According to HSE06, a H_{i} center in wollastonite-type CaGeO3 has a (+/-) level relative to the valence band maximum of 4.18 eV and a (+/-) level's depth below the conduction band minimum of 1.31 eV.
At the r²SCAN with HSE06 band edges level, Sr on In's site in SrIn2O4 in Pnma (site 4c at 0.07 0.25 0.39) shows an emission FWHM at 300 K for electron capture in charge state 0 of 0.55 eV.
At the HSE06 level, a Ca_{In} center in bixbyite In2O3 (remark: shallow levels aren't counted) shows a lowest stable charge state of -1 e.
According to r2SCAN, Ti3HfBa4O12 in I4mm, #107 has a NN Ti–O separation of 1.82 angstrom, a NN Hf–O separation of 2.07 angstrom and a NN Ba–O separation of 2.83 angstrom.